Computed values

DFT (PBEsol) gives lead at the magnesium position (Pb_Mg) (13-fold site) in Ga2PtMg6 (P31m) (sublattice concentration 1/36) a density of states N(E) averaged over approximately EF ± 0.4 eV of 0.360 states/eV per atom. rVV10 gives NbW4S8Se2 (Cm) a density of states N(E) averaged over approximately EF ± 0.4 eV of 0.273 states/eV per atom, an isotropic shear modulus μ (Hill approximation) of 35.61 GPa, a Hill Young's modulus EH of 88.41 GPa and a VRH Poisson's ratio of 0.241. hybrid DFT (HSE06) gives a neutral manganese-on-niobium antisite defect (Mn_Nb) (site 4 of 5) in MnWNb14 (P4/mmm) (supercell size: 32 atoms) a density of states N(E) averaged over approximately EF ± 0.4 eV of 0.954 states/eV per atom. DFT (r2SCAN) gives a neutral silicon vacancy (V_Si) in Fe2CaSiP (I4mm) (supercell size: 25 atoms) (remark: doubtful: the cells may be in different spin or electronic states, so their differences needn't come from the stated change) a density of states N(E) averaged over approximately EF ± 0.4 eV of 0.521 states/eV per atom and a total spin moment ms of the cell of 10.06 μB. DFT (r2SCAN) gives aluminum at the tin position (Al_Sn) in SnIn4 (C2/m) (sublattice concentration 1/6) a density of states N(E) averaged over approximately EF ± 0.4 eV of 0.417 states/eV per atom. DFT (PBEsol) gives ordered Hf0.75Zr0.25N (R3m) a density of states N(E) averaged over approximately EF ± 0.4 eV of 0.337 states/eV per atom. hybrid DFT (HSE06) predicts that NbIr (P4/mmm) has a density of states N(E) averaged over approximately EF ± 0.4 eV of 0.653 states/eV per atom. DFT-LDA predicts that zirconium at the titanium position (Zr_Ti) (site 1 of 2) in SnTi2NbS8 (C2) (sublattice concentration 1/8) has a density of states N(E) averaged over approximately EF ± 0.4 eV of 0.329 states/eV per atom. r2SCAN+D3(BJ)-ATM predicts that Y5Ge3C (P63/mcm) has a density of states N(E) averaged over approximately EF ± 0.4 eV of 0.481 states/eV per atom. OFR2 gives iron at the rhodium position (Fe_Rh) in RhP3 (Im-3) (sublattice concentration 1/8) a density of states N(E) averaged over approximately EF ± 0.4 eV of 0.149 states/eV per atom. DFT (PBEsol) predicts that neutral interstitial boron (B_i) in Zn3AuSr (I4mm) (supercell size: 25 atoms) has a density of states N(E) averaged over approximately EF ± 0.4 eV of 0.456 states/eV per atom. MS0 predicts that AuSc5Mg4 (P4/mmm) has a density of states N(E) averaged over approximately EF ± 0.4 eV of 0.841 states/eV per atom. optB88-vdW predicts that calcium at the gallium position (Ca_Ga) in B2 GaCo (Ca doping level: 12.5%) has a density of states N(E) averaged over approximately EF ± 0.4 eV of 0.542 states/eV per atom. DFT (PBEsol) gives iron at the cobalt position (Fe_Co) (next to 2 B) in Ga2Co21B6 (Fm-3m) (sublattice concentration 1/21) a density of states N(E) averaged over approximately EF ± 0.4 eV of 1.141 states/eV per atom, a spin polarisation of the electronic states near the Fermi level of -39.14 %, a total spin moment ms of the cell of 20.84 μB and a maximum local spin moment of 2.232 μB. hybrid DFT (HSE06) gives Sn2Ni2BaO7 (I4/mmm) (remark: not the ground state) a density of states N(E) averaged over approximately EF ± 0.4 eV of 0.000 states/eV per atom and a maximum local spin moment of 1.752 μB. BLYP gives Ti3TaSr4O12 (Im-3m) a density of states N(E) averaged over approximately EF ± 0.4 eV of 0.175 states/eV per atom.